{"compound": "non-crystalline SiO2 with 4.1 surface OH groups per square nanometer", "system": "reaction [C3H8Si]H* + RuO4 → [C3H8Si]ORuO2(OH)* at a full inhibitor layer of (dimethylamino)trimethylsilane (bound by SiMe3(NMe2) + H* → SiC3H9* + C2H7N; 2.8 per nm²), less one molecule per cell,, 1.45 nm² periodic slab model", "method": "r²SCAN+rVV10", "remark": "one patch of a glass that a learned potential made; the slab has a lower form", "reacting H-O distance at the transition state [Å]": 1.18, "reacting C-O distance at the transition state [Å]": 2.26, "reacting C-H distance at the transition state [Å]": 1.39}
{"compound": "non-crystalline HfO2 with 6.7 surface OH groups per square nanometer", "system": "reaction O-H* + Hf(OtBu)4 → O-Hf(OtBu)3* + tBuOH (Hf(OtBu)4 = tetrakis(tert-butoxo)hafnium) at a full inhibitor layer of acetic acid (bound by AcOH + OH* → C2H3O2* + H2O; 6.7 per nm²), less one molecule per cell,, 1.19 nm² periodic slab model", "method": "r²SCAN+rVV10", "remark": "a surface atom is drawn up, over an unknown barrier; an unconfirmed saddle; one patch of a glass that a learned potential made", "TS H···O distance, shorter reacting contact [Å]": 0.97, "longer of the two reacting H-O distances at the TS [Å]": 1.95, "TS Hf···O distance, shorter reacting contact [Å]": 2.01, "longer of the two reacting Hf-O distances at the TS [Å]": 2.86}
{"compound": "a-Si3N4 slab terminated by NH2 (4.3 nm⁻²) and NH (4.3 nm⁻²)", "system": "reaction N-H* + HfCp(OMe)3 → N-Hf(C5H5)(OMe)2* + MeOH (HfCp(OMe)3 = (cyclopentadienyl)trimethoxohafnium) at a full inhibitor layer of acetic acid (bound by AcOH + NH2* → C2H3O2* + NH3; 4.3 per nm²), less one molecule per cell,, 1.16 nm² periodic slab model", "method": "r²SCAN+rVV10", "remark": "one patch of a glass that a learned potential made; the slab has a lower form", "reacting H-O distance at the transition state [Å]": 1.17, "reacting Hf-N distance at the transition state [Å]": 2.33, "reacting N-H distance at the transition state [Å]": 1.32, "reacting Hf-O distance at the transition state [Å]": 2.29}
{"compound": "wurtzite-type CoO(0001) surface with a bridging OH coverage of 5.7 nm⁻² (model of the native oxide of Co)", "system": "reaction Ru(EtCp)2 → C14H17Ru* + H* (by C-H scission; Ru(EtCp)2 = bis(ethylcyclopentadienyl)ruthenium) at a full inhibitor layer of acetic acid (bound by AcOH + OH* → C2H3O2* + H2O; 5.7 per nm²), 1.40 nm² periodic slab model", "method": "r²SCAN+rVV10", "reacting H-O distance at the transition state [Å]": 1.18, "reacting C-Co distance at the transition state [Å]": 2.06, "reacting C-H distance at the transition state [Å]": 1.57, "reacting O-Co distance at the transition state [Å]": 2.89}